{"formula": "LaScSi2O7", "sg": "C2", "case": "+0.8% biaxial strain in the (010) plane", "xc": "r2SCAN meta-GGA", "longest O–X distance (X = first-shell neighbor) [Å]": 1.678, "(010) out-of-plane strain [%]": -0.857}
{"formula": "2H-PbI2", "sg": "P-3m1", "case": "-1.2% biaxial strain in the (0001) plane", "xc": "MS2", "directionally averaged hole effective mass (harmonic mean) [m₀]": 0.659}
{"formula": "In2Ga3P2As3", "sg": "Cm", "xc": "MACE-MPA-0 (machine-learned potential)", "heat of formation [eV atom⁻¹]": -0.3}
{"formula": "Fe2Pt3Ni3", "sg": "Cmmm", "case": "under an applied pressure of 20 GPa", "xc": "DFT-LDA", "magnetic moment per atom [μB per atom]": 1.1}